{"formula": "InAl3C3", "sg": "P-6m2", "xc": "DFT (PBE)", "density of states within about 0.2 eV of the Fermi level [states/eV per atom]": 0.253}
{"formula": "MgSnTe2", "sg": "R-3m", "case": "under 3 GPa pressure", "xc": "DFT (PBEsol)", "remark": "doubtful", "density of states within about 0.2 eV of the Fermi level [states/eV per atom]": 0.068}
{"formula": "molybdenum monoarsenide", "sg": "I4_1md", "xc": "DFT (PBEsol)", "density of states within about 0.2 eV of the Fermi level [states/eV per atom]": 0.704, "mean Fermi velocity [10⁵ m/s]": 3.466}
{"formula": "Ti3WSi4", "sg": "Pm", "xc": "PW91", "density of states within about 0.2 eV of the Fermi level [states/eV per atom]": 0.561}